First-principles data

Crystal  Space group  Functional  Formation energy per atom [eV per atom]
YScInN3  Cmmm, orthorhombic  SevenNet-0+D3(BJ) (machine-learned potential)  -1.28
WPI  P-6m2, hexagonal  LDA  0.12